Simulation summary

- Mo₂O₈Sn (C2): r2SCAN+rVV10, harmonic r2SCAN-calculated lowest optical vibrational frequency at Γ (minus sign for imaginary modes) 75 cm-1, max. phonon frequency at q = 0 (r2SCAN, without NAC) 1028 cm-1, lowest r2SCAN vibrational frequency among modes that double the unit cell (negative for an imaginary mode) 19 cm-1, largest-magnitude imaginary frequency in the r2SCAN phonon spectrum (shown as negative, 0 if none) 0 cm-1, highest r2SCAN phonon frequency 1042 cm-1, mean phonon wavenumber at the r²SCAN level 397 cm-1
- hexagonal perovskite BaNiO₃: r2SCAN, harmonic r2SCAN-calculated lowest optical vibrational frequency at Γ (minus sign for imaginary modes) 32 cm-1, max. phonon frequency at q = 0 (r2SCAN, without NAC) 648 cm-1, lowest r2SCAN vibrational frequency among modes that double the unit cell (negative for an imaginary mode) -19 cm-1, largest-magnitude imaginary frequency in the r2SCAN phonon spectrum (shown as negative, 0 if none) -21 cm-1, highest r2SCAN phonon frequency 660 cm-1
- C₈F₁₈Li₁₈Mn₄Ni₃O₂₄Zn (P1̄): r2SCAN, harmonic r2SCAN-calculated lowest optical vibrational frequency at Γ (minus sign for imaginary modes) 60 cm-1, max. phonon frequency at q = 0 (r2SCAN, without NAC) 1525 cm-1, lowest r2SCAN vibrational frequency among modes that double the unit cell (negative for an imaginary mode) 32 cm-1, largest-magnitude imaginary frequency in the r2SCAN phonon spectrum (shown as negative, 0 if none) 0 cm-1, highest r2SCAN phonon frequency 1551 cm-1, mean phonon wavenumber at the r²SCAN level 459 cm-1
- AgCdHgInS₄ (I4̄): r2SCAN+rVV10, harmonic r2SCAN-calculated lowest optical vibrational frequency at Γ (minus sign for imaginary modes) 28 cm-1, max. phonon frequency at q = 0 (r2SCAN, without NAC) 315 cm-1, lowest r2SCAN vibrational frequency among modes that double the unit cell (negative for an imaginary mode) 23 cm-1, largest-magnitude imaginary frequency in the r2SCAN phonon spectrum (shown as negative, 0 if none) 0 cm-1, highest r2SCAN phonon frequency 332 cm-1, mean phonon wavenumber at the r²SCAN level 168 cm-1